crystal; space group; functional; result; measured
Ba2RhC2; P-3m1; r2SCAN meta-GGA; "reflectance (λ = 450 nm) 38 %; reflectance (λ = 550 nm) 40 %; reflectance (λ = 633 nm) 35 %; reflectance (λ = 650 nm) 34 %"; -
Sc8Co2In; Imm2; r2SCAN meta-GGA; "number of electrons in occupied 5p states per In atom 3.0; occupied In 5p band center relative to the Fermi level -2.23 eV"; -
C11H10CrO3; P21/m; r²SCAN+rVV10 shifted to the HSE06 gap; "refractive index n_b at 589 nm 1.90; refractive index for 589 nm light polarised at an angle of 31° to the a-axis 1.91; n at 589 nm along the indicatrix axis 22° from the crystallographic c axis 2.00"; -
Mg12In5Ga2; C2/m; r2SCAN meta-GGA; "number of electrons in occupied 4p states per Ga atom 3.4; occupied Ga 4p band center relative to the Fermi level -2.43 eV"; -
Mn3O4; I41/a; r²SCAN+U; heat of formation -2.05 eV/atom; Mn3O4 (I41/amd): formation enthalpy -1387 kJ/mol (298 K)
Au2Bi3; C2/c; r²SCAN+rVV10; closest Au–Bi contact distance 2.82 Å; -
K2AgEuCl6; R-3m; r²SCAN+rVV10; "avg. Bader vol. (K) 25.6 Å³; avg. Bader vol. (Ag) 17.3 Å³; avg. Bader vol. (Eu) 16.9 Å³; avg. Bader vol. (Cl) 34.8 Å³"; -
Sc8P3Te3Se; R-3m; r2SCAN meta-GGA; "scandium 3d density of states at the Fermi energy per eV per scandium atom 0.74; phosphorus 3p density of states at the Fermi energy per eV per phosphorus atom 0.048; tellurium 5s density of states at the Fermi energy per eV per tellurium atom 0.004; tellurium 5p density of states at the Fermi energy per eV per tellurium atom 0.078; selenium 4p density of states at the Fermi energy per eV per selenium atom 0.034"; -
Ca2Ni4AlP3; P-4m2; r2SCAN meta-GGA; "reflectance (λ = 450 nm) 35 %; reflectance (λ = 550 nm) 44 %; reflectance (λ = 633 nm) 52 %; reflectance (λ = 650 nm) 52 %"; -
Sr2NiRh2; Cmce; r2SCAN meta-GGA; "d ln μ/d ln V of the magnetic moment μ 2.35; bulk modulus B 67.0 GPa"; -
CsKReF6; P-31c; r2SCAN meta-GGA; "modulus of the Re atomic spin moment with SO coupling 1.46 Bohr magnetons; total spin moment (SOC included) 2.94 μB per formula unit"; -
NbVO5; P21/c; r²SCAN + SOC; "valence-band spin splitting 0.00 meV; spin-splitting parameter α of the valence band 0.00 eV Å; conduction-band spin splitting 0.00 meV; conduction band spin splitting parameter α_c 0.00 eV Å"; -
Bi3TiNbO9; P21; HSE06 hybrid DFT; calculated bandgap energy 3.92 eV; Bi3TiNbO9 (Cmc21): band gap 3.1 eV (undoped)
Mg2UO2(PO4)2; C2/m; r2SCAN meta-GGA; "principal component of the electric field gradient at the phosphorus site -1.32 ×10²¹ V/m²; η of the EFG at P 0.47"; -
ordered MgIn0.5Ga0.5; P4/mmm; r2SCAN meta-GGA; "lightness (L*) 90; CIELAB red-green coordinate a* -4; CIELAB yellow-blue coordinate b* -4; CIE 1976 a,b chroma 5"; -
Ba4PAt3; Cmmm; r²SCAN+rVV10; "closest Ba–P contact distance 3.15 Å; closest Ba–At contact distance 3.52 Å"; -
2D layered perovskite Cs3Sb2I9; -; r²SCAN+rVV10; "principal component of the electric field gradient at the antimony site -2.84 ×10²¹ V/m²; η of the EFG at Sb 0.00; Sb quadrupolar coupling magnitude 37.3 MHz; highest Sb NQR frequency 11.2 MHz"; -
Mg6Ga12Sn; R-3; r2SCAN meta-GGA; "lightness (L*) 91; CIELAB red-green coordinate a* 0.00; CIELAB yellow-blue coordinate b* 1; CIE 1976 a,b chroma 1"; -
ScMo6S8; P1; r2SCAN meta-GGA; "closest Mo–S contact distance 2.39 Å; closest Sc–S contact distance 2.46 Å"; -
Sc3Mg6Ag; P21/m; r2SCAN meta-GGA; "⟨q_Bader⟩(Sc) 0.81 e; ⟨q_Bader⟩(Mg) -0.02 e; ⟨q_Bader⟩(Ag) -2.32 e"; -
HfVSe4; P2/m; r²SCAN+rVV10; "magnetisation μ_0M 0.095 T; degree of spin polarisation at the Fermi energy 57 %"; -
Ce2Co4GeP3; P-4m2; r2SCAN meta-GGA; "⟨q_Bader⟩(Ce) 1.52 e; ⟨q_Bader⟩(Co) -0.13 e; ⟨q_Bader⟩(Ge) -0.04 e; ⟨q_Bader⟩(P) -0.83 e"; -
Cu2TiGa; Fm-3m; r2SCAN meta-GGA; "avg. Bader vol. (Cu) 14.2 Å³; avg. Bader vol. (Ti) 10.1 Å³; avg. Bader vol. (Ga) 14.6 Å³"; -
Ca2ZnAsP; Cmc21; r2SCAN meta-GGA; "elastic tensor component C44 33.6 GPa; elastic tensor component C55 44.2 GPa; elastic tensor component C66 43.3 GPa"; -